Computed values

| compound | symmetry | system | functional | remark | top zone-centre optical mode [cm^-1] |
|---|---|---|---|---|---|
| NbNaSe₂ | P6₃/mmc, hexagonal | -1.2% (0001) biaxial strain | DFT-PBEsol | without LO-TO splitting | 321 |